Calculated properties

1. copper molybdenum oxide (Cu$_{4}$Mo$_{5}$O$_{17}$) (space group P$\bar{1}$, No. 2), conduction electrons: r2SCAN with spin–orbit coupling (remark: The undoped crystal's own electrons and holes change the coefficient by 10 μV/K or more up to 10¹⁸ per cm³ at 600 K and up to 10¹⁹ at 900 K, and the second set's often at heavier doping and lower temperature too. Those values hang on the gap, and on giving electrons and holes the same relaxation time. r2SCAN usually makes a gap too narrow. HSE06 gives these bands a gap of 1.65 eV; The electrons are so heavy that they may hop rather than move in bands, which the calculation assumes) maximum PF/τ at 300 K 4.5 ×10¹⁰ W/(m K² s), maximum PF/τ at 600 K 5.4 ×10¹⁰ W/(m K² s), maximum PF/τ at 900 K 6.2 ×10¹⁰ W/(m K² s)
2. Bi$_{2}$SeS$_{2}$ (space group R$\bar{3}$m, No. 166), hole-type charge carriers: HSE06 with spin–orbit coupling maximum PF/τ at 900 K 100 ×10¹⁰ W/(m K² s)
3. bismuth scandium sulfide (BiScS$_{3}$) (space group R3c, No. 161), hole-type charge carriers: HSE06 with spin–orbit coupling maximum PF/τ at 300 K 14 ×10¹⁰ W/(m K² s), maximum PF/τ at 600 K 29 ×10¹⁰ W/(m K² s), maximum PF/τ at 900 K 45 ×10¹⁰ W/(m K² s)
4. PbTiO4 (space group I41md), electrons: HSE06 with spin–orbit coupling peak relaxation-time-normalized power factor at 300 K with S at least 100 μV K⁻¹ in absolute value 3.6 ×10¹⁰ W/(m K² s), peak relaxation-time-normalized power factor at 600 K with S at least 100 μV K⁻¹ in absolute value 19 ×10¹⁰ W/(m K² s), peak relaxation-time-normalized power factor at 900 K with S at least 100 μV K⁻¹ in absolute value 38 ×10¹⁰ W/(m K² s)
5. GeSb$_{2}$Se$_{4}$ (space group R$\bar{3}$m, No. 166), hole-type charge carriers: r2SCAN with spin–orbit coupling (remark: The undoped crystal's own electrons and holes change the coefficient by 10 μV/K or more up to 10¹⁹ per cm³ at 600 K and up to 10¹⁹ at 900 K, and the second set's often at heavier doping and lower temperature too. Those values hang on the gap, and on giving electrons and holes the same relaxation time. r2SCAN usually makes a gap too narrow. HSE06 gives these bands a gap of 0.30 eV) maximum PF/τ at 900 K 86 ×10¹⁰ W/(m K² s)
6. rubidium tetraperoxotantalate (space group I$\bar{4}$2m, No. 121), conduction electrons: HSE06 with spin–orbit coupling peak relaxation-time-normalized power factor at 300 K with S at least 100 μV K⁻¹ in absolute value 11 ×10¹⁰ W/(m K² s)
7. MgS (space group R3m), holes: r2SCAN with spin–orbit coupling maximum PF/τ at 300 K 9.3 ×10¹⁰ W/(m K² s), maximum PF/τ at 600 K 30 ×10¹⁰ W/(m K² s), maximum PF/τ at 900 K 50 ×10¹⁰ W/(m K² s)
8. In2TeSe (space group P-6m2), holes: r2SCAN with spin–orbit coupling (remark: The undoped crystal's own electrons and holes change the coefficient by 10 μV/K or more up to 10¹⁸ per cm³ at 600 K and up to 10¹⁹ at 900 K, and the second set's often at heavier doping and lower temperature too. Those values, of which some even have their sign reversed, hang on the gap, and on giving electrons and holes the same relaxation time. r2SCAN usually makes a gap too narrow. HSE06 gives these bands a gap of 0.59 eV) maximum PF/τ at 900 K 15 ×10¹⁰ W/(m K² s)
9. sodium copper oxide (NaCuO) (space group I4/mmm, No. 139), hole-type charge carriers: HSE06 with spin–orbit coupling (remark: The holes are so heavy that they may hop rather than move in bands, which the calculation assumes) maximum PF/τ at 300 K 9.5 ×10¹⁰ W/(m K² s), maximum PF/τ at 600 K 17 ×10¹⁰ W/(m K² s), maximum PF/τ at 900 K 24 ×10¹⁰ W/(m K² s)
10. aluminum selenide (Al$_{2}$Se$_{5}$) (space group C2/m, No. 12), hole-type charge carriers: HSE06 with spin–orbit coupling maximum PF/τ at 300 K 20 ×10¹⁰ W/(m K² s), maximum PF/τ at 600 K 39 ×10¹⁰ W/(m K² s), maximum PF/τ at 900 K 49 ×10¹⁰ W/(m K² s)
11. 15R-zinc monosulfide, hole-type charge carriers: r2SCAN with spin–orbit coupling maximum PF/τ at 300 K 9.7 ×10¹⁰ W/(m K² s)
12. ordered Mg$_{0.2}$Zn$_{0.8}$Te (space group P3m1, No. 156), hole-type charge carriers: r2SCAN with spin–orbit coupling maximum PF/τ at 300 K 3.2 ×10¹⁰ W/(m K² s), maximum PF/τ at 600 K 9.2 ×10¹⁰ W/(m K² s)
13. FePS (space group P2$_{1}$/c, No. 14), hole-type charge carriers: HSE06 with spin–orbit coupling maximum PF/τ at 300 K 11 ×10¹⁰ W/(m K² s), maximum PF/τ at 600 K 30 ×10¹⁰ W/(m K² s), maximum PF/τ at 900 K 46 ×10¹⁰ W/(m K² s)
14. barium calcium germanide (BaCaGe) (space group Pnma, No. 62), conduction electrons: HSE06 with spin–orbit coupling peak relaxation-time-normalized power factor at 600 K with S at least 100 μV K⁻¹ in absolute value 8.1 ×10¹⁰ W/(m K² s)
15. lanthanum hydride oxide (space group P4/nmm, No. 129), conduction electrons: r2SCAN with spin–orbit coupling maximum PF/τ at 600 K 17 ×10¹⁰ W/(m K² s), maximum PF/τ at 900 K 31 ×10¹⁰ W/(m K² s)
16. beryllium monosulfide (space group P6$_{3}$mc, No. 186), conduction electrons: r2SCAN with spin–orbit coupling maximum PF/τ at 300 K 6.6 ×10¹⁰ W/(m K² s), maximum PF/τ at 600 K 15 ×10¹⁰ W/(m K² s)
17. full-Heusler Ru$_{2}$TiGe, conduction electrons: HSE06 with spin–orbit coupling maximum PF/τ at 300 K 37 ×10¹⁰ W/(m K² s), maximum PF/τ at 600 K 85 ×10¹⁰ W/(m K² s), maximum PF/τ at 900 K 110 ×10¹⁰ W/(m K² s)
18. yttrium molybdate (space group Pba2, No. 32), hole-type charge carriers: HSE06 (remark: The holes are so heavy that they may hop rather than move in bands, which the calculation assumes) maximum PF/τ at 300 K 2.4 ×10¹⁰ W/(m K² s), maximum PF/τ at 600 K 3.2 ×10¹⁰ W/(m K² s)
19. 10H-carborundum (space group P3m1, No. 156), conduction electrons: HSE06 with spin–orbit coupling maximum PF/τ at 300 K 9.1 ×10¹⁰ W/(m K² s), maximum PF/τ at 600 K 26 ×10¹⁰ W/(m K² s), maximum PF/τ at 900 K 43 ×10¹⁰ W/(m K² s)
20. cadmium pyroborate (space group P$\bar{1}$, No. 2), hole-type charge carriers: r2SCAN with spin–orbit coupling maximum PF/τ at 600 K 19 ×10¹⁰ W/(m K² s), maximum PF/τ at 900 K 22 ×10¹⁰ W/(m K² s)
21. ZnMoN2 (space group P63/mmc), holes: HSE06 with spin–orbit coupling maximum PF/τ at 900 K 18 ×10¹⁰ W/(m K² s)
22. barium scandium telluride (Ba$_{3}$ScTe$_{5}$) (space group P6$_{3}$/mcm, No. 193), conduction electrons: r2SCAN with spin–orbit coupling (remark: The undoped crystal's own electrons and holes change the coefficient by 10 μV/K or more up to 10²¹ per cm³ at 300 K, up to 10²¹ at 600 K and up to 10²¹ at 900 K, and the second set's often at heavier doping and lower temperature too. Those values, of which some even have their sign reversed, hang on the overlap, and on giving electrons and holes the same relaxation time. r2SCAN can close a real gap. HSE06 gives these bands no gap) maximum PF/τ at 600 K 0.0044 ×10¹⁰ W/(m K² s)
23. Ca$_{4}$MgSi$_{2}$N$_{6}$ (space group Fddd, No. 70), conduction electrons: r2SCAN with spin–orbit coupling maximum PF/τ at 900 K 44 ×10¹⁰ W/(m K² s)
24. α-distrontium divanadate (space group P$\bar{1}$, No. 2), hole-type charge carriers: r2SCAN with spin–orbit coupling (remark: The holes are so heavy that they may hop rather than move in bands, which the calculation assumes) maximum PF/τ at 600 K 3.6 ×10¹⁰ W/(m K² s), maximum PF/τ at 900 K 3.9 ×10¹⁰ W/(m K² s)